Computed values

- monoclinic RuFeTe2Se2 (space group P2/m, monoclinic), +1.5% biaxial strain in the (100) plane: PBE (remark: doubtful) lowest optical phonon at the zone centre (negative if imaginary) 108.3 cm⁻¹
- trigonal BaCd2P2 (space group P-3m1, trigonal), -0.8% biaxial strain in the (0001) plane: PBE lowest optical phonon at the zone centre (negative if imaginary) 67.87 cm⁻¹